Calculated properties

Compound & System & Method & Remark & Quadrupole coupling C_Q of ¹¹⁵In [MHz] \\
\hline
a-InGaZnO4 obtained at a quenching rate of 270 K ps⁻¹ & In atom (bonded to 6 O; 3.97 Å from the defect) at an O vacancy (charge 0; the missing O was bonded to 1 In, 1 Ga and 2 Zn; nearest metals Zn at 1.7 Å, Zn at 1.7 Å, Ga at 1.7 Å, In at 2.4 Å and In at 3.4 Å) & HSE06 on r²SCAN geometries & such values missed their lab check, which had only other elements; a learned potential made the glass; includes a lasting rearrangement of the glass & -152 \\